{"compound": "Au₂AgNi₉C₃", "space_group": "No. 164", "method": "r2SCAN", "remark": "doubtful", "Ni₃AuC–Ni₃AgC mixing energy (Pm3̄m endmembers as reference) [meV/atom]": -0.818}